Calculated properties

Calculations on Co on Ge's site in diamond-cubic Ge (space group Fd-3m) with hybrid DFT (HSE06) (remark: an unsure finite-size correction; spin-orbit coupling matters here, and is left out; less sure for a partly filled d or f shell; a charge may not be stable; this method missed its lab check) yield a (-1/-2) defect level above the top of the valence band of 0.69 eV and a (-1/-2) defect level below the bottom of the conduction band of 0.07 eV. Experimentally, Ge (Fd-3m) has a defect level above the valence band of 0.43 eV (for Co, acceptor, second ionization level (E2)) and a defect level below the conduction band of 0.325 eV (for Co, substitutional, double acceptor (-/2-), apparent activation energy, DLTS).